According to HISS, the (110) surface of chalcopyrite CuBSe2 (I-42d) (9.3 Å film) (remark: doubtful: it includes the strain energy of another functional's geometry) has a surface energy of 0.32 J/m2.
At the hybrid DFT (HSE06) level, the (110) surface of Ta3Ru4Al (P4/mmm) (10.8 Å film) (remark: doubtful: it includes the strain energy of another functional's geometry) shows a surface energy of 2.52 J/m2.
At the DFT (r2SCAN) level, the (010) surface plane of SnPtO$_{4}$ (Cmmm, no. 65) (film 13.2 angstroms in thickness) shows a surface energy of 1.28 J/m2.
At the DFT (r2SCAN) level, the (110) surface plane of Y$_{4}$Au$_{3}$Zn (P4/mmm, no. 123) (film 10.1 angstroms in thickness) shows a surface energy of 1.09 J/m2.
According to DFT-PBEsol, the (100) surface of CaGa4 (I4/mmm) (6.5 Å film) has a surface energy of 0.80 J/m2.
At the DFT (r2SCAN) level, the (110) surface plane of PdNi$_{2}$Al$_{3}$ (P4/mmm, no. 123) (film 8.2 angstroms in thickness) shows a surface energy of 1.60 J/m2.
At the TM level, the (100) surface of KLiS (P4/nmm) (17.1 Å film) (remark: doubtful: it includes the strain energy of another functional's geometry) shows a surface energy of 0.52 J/m2.
At the hybrid DFT (HSE06) level, the (010) surface plane of Mg$_{2}$AgInS$_{4}$ (Cm, no. 8) (film 8.1 angstroms in thickness) shows a surface energy of 0.45 J/m2.